DFT results

| Crystal | System | Method | Remark | Result |
|---|---|---|---|---|
| a-In-Zn-O (cation ratio In:Zn = 2:1) | O atom (bonded to 3 In and 1 Zn at 2.01 to 2.37 Å), defect-free quenched configuration #1 | r2SCAN with semicore states | such values missed their lab check; a learned potential made the glass | ¹⁷O quadrupolar coupling constant C_Q 1.66 MHz |
| amorphous-phase InGaZnO4 | O atom (bonded to 1 In, 1 Ga and 1 Zn; 2.93 Å from the defect) at an O vacancy holding one H (charge +1; as H on metal; the missing O was bonded to 1 In, 1 Ga and 1 Zn; nearest metals Zn at 1.9 Å, Ga at 2.0 Å, In at 2.2 Å, Ga at 2.6 Å and Ga at 2.9 Å) | HSE06 on r2SCAN geometries | such values missed their lab check; a learned potential made the glass; the sign means little, as η is near 1 | ¹⁷O quadrupolar coupling constant C_Q 5.48 MHz |
| amorphous In-Ga-Zn oxide (In:Ga:Zn = 1:1:4) | O atom (bonded to 2 In, 1 Ga and 1 Zn; 3.89 Å from the defect) at an O vacancy holding one H (charge +1; as H on metal; the missing O was bonded to 1 Ga and 2 Zn; nearest metals Zn at 1.9 Å, Ga at 1.9 Å, Zn at 2.3 Å, Zn at 3.5 Å and In at 3.6 Å) | r²SCAN | such values missed their lab check; a learned potential made the glass | ¹⁷O quadrupolar coupling constant C_Q 3.81 MHz; electric-field-gradient (EFG) asymmetry η 0.43 |
| amorphous In-Ga-Zn oxide (In:Ga:Zn = 2:1:1) | O atom (bonded to 2 In and 1 Ga at 1.85 to 2.09 Å), defect-free, quenched sample 6 | r2SCAN with semicore states | such values missed their lab check; a learned potential made the glass | ¹⁷O quadrupolar coupling constant C_Q 4.57 MHz |
| amorphous phase of In-Ga-Zn-O with 1:3:6 cation stoichiometry | O atom (bonded to 2 Ga and 1 Zn; 3.29 Å from the defect) at interstitial H (charge +1; as a hydroxyl; nearest metals Ga at 2.4 Å, Zn at 2.6 Å, Zn at 2.7 Å, Zn at 2.8 Å and Ga at 3.2 Å) | r²SCAN | such values missed their lab check; a learned potential made the glass | ¹⁷O quadrupolar coupling constant C_Q 4.91 MHz; electric-field-gradient (EFG) asymmetry η 0.74 |
| amorphous phase of In-Ga-Zn-O with 2:1:2 cation stoichiometry | O atom (bonded to 3 In and 1 Ga; to 1 In, 1 Ga and 1 Zn without the defect; 2.53 Å from the defect) at an O vacancy holding two H (charge 0; as two H on metals; the missing O was bonded to 2 In, 1 Ga and 1 Zn; nearest metals Zn at 1.9 Å, In at 2.2 Å, Ga at 2.3 Å, In at 2.6 Å and Zn at 3.1 Å) | r²SCAN | such values missed their lab check; a learned potential made the glass; includes a lasting rearrangement of the glass | ¹⁷O quadrupolar coupling constant C_Q -3.04 MHz; electric-field-gradient (EFG) asymmetry η 0.51 |
| amorphous phase of In-Ga-Zn-O with 10:1:1 cation stoichiometry | O atom (bonded to 2 In and 1 Ga; 3.10 Å from the defect) at an O vacancy holding one H (charge +1; as H on metal; the missing O was bonded to 3 In; nearest metals In at 1.8 Å, In at 2.2 Å, In at 2.3 Å, In at 3.2 Å and In at 3.6 Å) | LAK on r2SCAN geometries | such values missed their lab check; a learned potential made the glass | ¹⁷O quadrupolar coupling constant C_Q 4.14 MHz |
| amorphous phase of In-Ga-Zn-O with 3:1:2 cation stoichiometry | O atom (bonded to 1 In and 3 Zn; 2.96 Å from the defect) at an O vacancy holding one H (charge +1; as H on metal; the missing O was bonded to 1 In, 1 Ga and 2 Zn; nearest metals Ga at 1.7 Å, In at 2.2 Å, Zn at 2.9 Å, Zn at 3.0 Å and Zn at 3.0 Å) | LAK on r2SCAN geometries | such values missed their lab check; a learned potential made the glass; includes a lasting rearrangement of the glass | ¹⁷O quadrupolar coupling constant C_Q 3.21 MHz |
| amorphous phase of In-Ga-Zn-O with 4:2:3 cation stoichiometry | O atom (bonded to 2 In and 1 Zn; 2.82 Å from the defect) at an O vacancy holding one H (charge +1; as H on metal; the missing O was bonded to 2 In and 2 Zn; nearest metals Zn at 1.8 Å, Zn at 1.9 Å, In at 2.0 Å, In at 2.6 Å and In at 3.7 Å) | LAK on r2SCAN geometries | such values missed their lab check; a learned potential made the glass; the sign means little, as η is near 1 | ¹⁷O quadrupolar coupling constant C_Q 5.15 MHz |
| amorphous phase of In-Ga-Zn-O with 3:2:1 cation stoichiometry | O atom (bonded to 3 In and 1 Zn; 3.38 Å from the defect) at an O vacancy holding one H (charge -1; as H on metal; the missing O was bonded to 3 In and 1 Ga; nearest metals Ga at 1.6 Å, In at 1.7 Å, In at 2.3 Å, In at 2.5 Å and Ga at 3.7 Å) | r²SCAN | such values missed their lab check; a learned potential made the glass; it may ionize in a larger cell; metals trap two of the electrons, and in HSE06 such forms are almost never as stable as charge +1 | ¹⁷O quadrupolar coupling constant C_Q -2.23 MHz; electric-field-gradient (EFG) asymmetry η 0.88 |
| a-Ga-Zn-O (cation ratio Ga:Zn = 1:1) | O atom (bonded to 2 Ga and 1 Zn; 2.88 Å from the defect) at an O vacancy holding one H (charge -1; as H on metal; the missing O was bonded to 2 Ga and 2 Zn; nearest metals Ga at 1.5 Å, Ga at 1.6 Å, Zn at 1.9 Å, Zn at 2.4 Å and Zn at 2.9 Å) | HSE06 on r2SCAN geometries | such values missed their lab check; a learned potential made the glass; metals trap two of the electrons, and in HSE06 such forms are almost never as stable as charge +1 | ¹⁷O quadrupolar coupling constant C_Q 5.73 MHz |
| amorphous In2O3 | O atom (bonded to 4 In; 3.05 Å from the defect) at an O vacancy (charge +2; the missing O was bonded to 3 In; nearest metals In at 2.5 Å, In at 2.7 Å, In at 2.8 Å, In at 2.9 Å and In at 3.6 Å) | r²SCAN | such values missed their lab check; a learned potential made the glass | ¹⁷O quadrupolar coupling constant C_Q -1.28 MHz; electric-field-gradient (EFG) asymmetry η 0.53 |
| a-Ga-Zn-O (cation ratio Ga:Zn = 2:1) | O atom (bonded to 1 Ga and 2 Zn at 1.79 to 1.89 Å), defect-free quenched configuration #1 | r2SCAN with semicore states | such values missed their lab check; a learned potential made the glass | ¹⁷O quadrupolar coupling constant C_Q 5.01 MHz |
| amorphous phase of In-Ga-Zn-O with 5:1:6 cation stoichiometry | O atom (bonded to 2 In, 1 Ga and 1 Zn at 1.83 to 2.43 Å), defect-free quenched configuration #2 | HSE06 on r2SCAN geometries | such values missed their lab check; a learned potential made the glass | ¹⁷O quadrupolar coupling constant C_Q 3.73 MHz |
| amorphous phase of In-Ga-Zn-O with 1:4:1 cation stoichiometry | O atom (bonded to 1 In, 1 Ga and 1 Zn; 3.10 Å from the defect) at an O vacancy (charge 0; the missing O was bonded to 3 Ga; nearest metals Ga at 1.4 Å, Ga at 1.6 Å, Ga at 2.1 Å, Ga at 2.8 Å and Ga at 3.4 Å) | r²SCAN | such values missed their lab check; a learned potential made the glass | ¹⁷O quadrupolar coupling constant C_Q 5.20 MHz; electric-field-gradient (EFG) asymmetry η 0.38 |
| amorphous phase of In-Ga-Zn-O with 1:3:2 cation stoichiometry | O atom (bonded to 2 Ga and 1 Zn; 2.83 Å from the defect) at interstitial H (charge -1; as a hydroxyl; nearest metals Ga at 2.4 Å, Zn at 2.5 Å, In at 3.1 Å, Ga at 3.4 Å and Zn at 3.7 Å) | HSE06 on r2SCAN geometries | such values missed their lab check; a learned potential made the glass; it may ionize in a larger cell; metals trap two of the electrons, and in HSE06 such forms are almost never as stable as charge +1 | ¹⁷O quadrupolar coupling constant C_Q 5.34 MHz |